First-principles data

MnVP₂ (Pmn2₁)
functional: DFT-r2SCAN
formation energy: -0.73 eV/atom

BaTe₂ (I4/mcm)
functional: DFT-PBE
formation energy: -1.21 eV/atom

K2W3Mo3Te6 (P21/m)
functional: r2SCAN+rVV10
formation energy: -0.38 eV/atom

NH₄PBr₄ (P-1)
functional: r2SCAN+D4
formation energy: -0.49 eV/atom

FeOF (I4₁md)
functional: DFT-r2SCAN
formation energy: -2.06 eV/atom

Ba4Ta2O9 (P321), no spin
functional: DFT-r2SCAN
formation energy: -3.21 eV/atom

Al₂MgSe₄ (P3m1)
functional: HSEsol
formation energy: -1.10 eV/atom

Cu2SnBr6 (C2)
functional: r2SCAN+rVV10
formation energy: -0.57 eV/atom

TaMnBe (Amm2)
functional: DFT-r2SCAN
formation energy: -0.13 eV/atom

AgCO3 (C2/c)
functional: rev-vdW-DF2
formation energy: -0.90 eV/atom

CdPb₂F₆ (P-62m)
functional: DFT-r2SCAN
formation energy: -2.52 eV/atom

In₄Sr (I4/mmm)
functional: DFT-PBE
formation energy: -0.28 eV/atom